DFT results

We ran HSE06 on O vacancy with added F near the amorphous HfO$_2$/amorphous SiO$_2$ interface (in the amorphous HfO$_2$, 2.7 Å away from interface 1) (remark: one site in one model; a metastable level; the glass itself may hold the carrier; this method missed its lab check) and found that its transition level above valence band of amorphous HfO2 (+1/0) is 4.85 eV.